Computed values

Compound & Space group & Theory & Remark & Electron effective mass [electron masses] \\
\hline
MgZnHfO$_{4}$ & Cm & vdW-DF3-opt2 & - & 0.40 \\
TlIn$_{3}$H$_{4}$O$_{4}$ & P1 & HSE06+D3(BJ) & - & 0.34 \\
Rb$_{5}$Na$_{3}$S$_{4}$ & Pm & r²SCAN & - & 0.36 \\
Si$_{2}$Se$_{3}$O & C2 & PBEsol & - & 0.57 \\
CaHfGeO$_{5}$ & C2/c & PBEsol & - & 0.43 \\
CaSiF6 & R-3 & HSE06 & - & 0.58 \\
KRbLaYTe2S2 & P2/m & LDA & doubtful & 0.41 \\
Sn5PbAs6 & Cm & HSE06+D3(BJ) & doubtful: the gap is so narrow that the bands may be inverted & 0.08 \\
Rb$_{2}$SCl$_{6}$ & Fm$\bar{3}$m & r²SCAN & - & 0.57 \\
RbKNa$_{2}$Se$_{2}$ & P4mm & r²SCAN & - & 0.27 \\
AgScS$_{2}$ & I$\bar{4}$2d & r²SCAN & - & 0.93 \\
Y$_{2}$SSeH$_{2}$ & P$\bar{3}$m1 & r²SCAN & - & 0.32 \\